Computed values

* K3Ba2Cu2 in P-6m2: r2SCAN electron-phonon resistivity at 300 K 19.4 μΩ·cm
* BaNi$_2$Si in Pmmn, no. 59: PBEsol electron-phonon resistivity at 300 K 20.4 μΩ·cm
* YZnAl in P-3m1, no. 164: PBEsol electron-phonon resistivity at 300 K 42.9 μΩ·cm
* Zr$_2$Si$_2$AsTe in P4/nmm, no. 129: r2SCAN electron-phonon resistivity at 300 K 25.1 μΩ·cm
* YScSi$_2$H$_2$ in Amm2, no. 38: r2SCAN electron-phonon resistivity at 300 K 21.1 μΩ·cm
* Tc$_3$N in P-6m2, no. 187: PBEsol electron-phonon resistivity at 300 K 15.2 μΩ·cm
* MgAl$_2$ in I4/mmm, no. 139: PBEsol electron-phonon resistivity at 300 K 4.6 μΩ·cm
* Sc$_2$PCl$_2$ in P-3m1, no. 164: r2SCAN electron-phonon resistivity at 300 K 27.1 μΩ·cm
* 1T-cobalt ditelluride: r2SCAN electron-phonon resistivity at 300 K 26.6 μΩ·cm
* YCuP$_2$ in P2$_1$/m, no. 11: r2SCAN electron-phonon resistivity at 300 K 31.2 μΩ·cm
* ScGaAl$_3$ in Cmmm, no. 65: r2SCAN electron-phonon resistivity at 300 K 12.8 μΩ·cm
* ThPo in Pm-3m, no. 221: r2SCAN electron-phonon resistivity at 300 K 10.0 μΩ·cm
* AcNiSi$_3$ in I4mm, no. 107: r2SCAN electron-phonon resistivity at 300 K 14.1 μΩ·cm
* IrSn2 in Fm-3m: r2SCAN electron-phonon resistivity at 300 K 15.2 μΩ·cm
* Ti$_2$GaN in P6$_3$/mmc, no. 194: r2SCAN electron-phonon resistivity at 300 K 21.9 μΩ·cm
* SrAuSiH in P3m1, no. 156: PBEsol electron-phonon resistivity at 300 K 29.7 μΩ·cm